Calculated properties

Task: estimate the DFT-PBE result for alpha-LiAlO2 (space group R-3m).
Answer: calculated band gap 6.13 eV

Task: estimate the GW (G0W0 from PBE) result for InScYN₃ (space group P3m1) (-2% uniaxial strain along [0001]).
Answer: calculated band gap 2.02 eV